Computed values

Compound  Symmetry  System  Theory  Remark  Result
aluminum-doped ZrO2 in the polar Pca2_1 phase, Al on 6.25% of cation sites with compensating V_O on 1.56% of O sites  -  (111) film at +1% biaxial strain, one quasi-random Zr30Al2O63 cell, single domain, axis 1 the long one and 3 along the polarization as counted from fluorite  r2SCAN+rVV10  not checked against measurements  piezoelectric strain coefficient d33,f of a clamped thin film, normal to the film plane -0.70 pm/V
process AcOH(g) + e⁻ → OAc⁺(g, rearranged) + H(g) + 2e⁻  -  parent molecule: acetic acid  PBE0-D3(BJ)//ωB97X-D3(BJ)  -  thermodynamic threshold (T = 0 K) 12.30 eV
gas-phase dissociative ionization e⁻ + BMe2(NCO) → BMe2⁺ + NCO + 2 e⁻  -  -  ωB97M-V//ωB97X-D3(BJ)  not checked against measurements  thermodynamic threshold (T = 0 K) 11.76 eV
ordered In0.125Al0.875N  Cm  As_Al, an ordered alloy, on the 2a site with 4 N neighbours at a mean 1.91 Å  G0W0@r2SCAN + r2SCAN relaxation energies  the host's gap may be too narrow; not converged with the cell's size; not checked against measurements  ε(+2/0) − Ev 3.01 eV
glassy InGaZnO4  -  Ga atom (bonded to 4 O; 3.46 Å from the defect) at interstitial H (charge -1; as H on metal; nearest metals Zn at 1.7 Å, Zn at 1.7 Å, Ga at 2.8 Å, Zn at 3.4 Å and Ga at 3.5 Å)  DFT (r2SCAN)  such values missed their lab check; a learned potential made the glass; usually not the lowest form at this charge; includes a lasting rearrangement of the glass  ⁷¹Ga QCC (C_Q) -17.2 MHz; quadrupolar asymmetry 0.51
amorphous InZnO_x (In/Zn = 2/1)  -  In atom (bonded to 6 O at 2.07 to 2.52 Å), defect-free, quenched sample 2  HSE06 on r2SCAN geometries  such values missed their lab check, which had only other elements; a learned potential made the glass  ¹¹⁵In quadrupolar coupling constant C_Q -292 MHz
Ag in place of one Si atom 0.6 Å below the Si-terminated C54-TiSi2(111) surface  -  axes a < b < c  r2SCAN+rVV10 on rescaled rev-vdW-DF2 geometries  the same calculation in rev-vdW-DF2 missed its lab check on pure metals; the clean surface is partly reconstructed; metastable, as a structure with a displaced host atom lies lower  substitution energy of Ag for Si relative to bulk Ag and bulk Si 1.14 eV; segregation energy E_seg with respect to the same type of site at a depth of 4.4 Å (negative if this site is favoured) -0.90 eV
CCHCCHCHO* + O* -> CCHCCHCO* + OH* on Ru (0001)  -  -  r2SCAN+rVV10//rev-vdW-DF2  the same calculation in rev-vdW-DF2 missed its lab check  Ea relative to separately adsorbed reactants 1.64 eV